Compound & Symmetry & experiment & Method & Remark & Enthalpy of formation [eV atom⁻¹] \\
\hline
TaS2 & Pa-3 & TaS2 (hexagonal): formation enthalpy -354 kJ/mol (298 K) & DFT (LDA) & - & -0.88 \\
Ti2PbSi & Pmn21 & - & PET-OMat-S (machine-learned potential) & - & -0.14 \\
chalcopyrite MgSiP2 & - & - & PET-OMAD-S (machine-learned potential) & - & -0.41 \\
tetragonal SrSnO3 & I4/mcm & - & DFT-PBEsol & - & -2.32 \\
WVN2 & P63/mmc & - & DFT (LDA) & doubtful: it includes the strain energy of another functional's geometry & -1.35 \\
IrV2RuO6 & R3 & - & r²SCAN+rVV10 & doubtful: it includes the strain energy of another functional's geometry & -1.80 \\
WMo3S6Se2 & Pm & - & DFT-r2SCAN & doubtful: it includes the strain energy of another functional's geometry & -0.91 \\
Hf3Ta2Se8Te2 & P3m1 & - & r²SCAN+rVV10 & doubtful: it includes the strain energy of another functional's geometry & -1.12 \\
InN & P63/mmc & InN (P63mc): formation enthalpy -4.8 kcal/mol (298 K) & PET-OMAD-S (machine-learned potential) & - & 0.40 \\
TaNb2C3 & P-6m2 & - & PET-OMAD-S (machine-learned potential) & - & -0.26 \\
ZnNi2O4 & Fd-3m & - & DFT (LDA) & doubtful: it includes the strain energy of another functional's geometry & -1.33 \\
Ca3Hf3Sn2C2 & P-4m2 & - & PET-MAD-S 1.6 (machine-learned potential) & - & -0.43 \\
CoAuSn8 & C222 & - & DFT (LDA) & - & -0.13 \\
NbSiC2 & P63mc & - & RPBE & doubtful: it includes the strain energy of another functional's geometry & 0.10 \\
CdGeNBi & P3m1 & - & DFT (LDA) & doubtful: it includes the strain energy of another functional's geometry & 0.34 \\
CuMnO2 & C2/m & - & DFT-PBEsol & not the ground state & -1.22 \\
Mg2CdZnS4 & P4mm & - & MACE-MPA-0 (machine-learned potential) & - & -0.94 \\
In6NAs5 & P3m1 & - & MACE-MPA-0 (machine-learned potential) & - & -0.09 \\
CdSnO3 & R32 & - & LAK & doubtful: it includes the strain energy of another functional's geometry & -1.76 \\
Co5AgNi4 & P3m1 & - & PET-OMat-S (machine-learned potential) & - & 0.11 \\
W3VS8 & P-6m2 & - & DFT-PBE & doubtful: it includes the strain energy of another functional's geometry & -0.87 \\
NiSi & Pmmn & NiSi (Pnma): formation enthalpy -20.6 kcal/mol, or -0.447 eV/atom (298 K) & DFT-PBE & doubtful: it includes the strain energy of another functional's geometry & -0.44 \\
Hf3ZrS6Se2 & Cm & - & PBE+D3(BJ) & - & -1.59 \\
TaPtS2Se2 & C2/m & - & rev-vdW-DF2 & - & -0.61 \\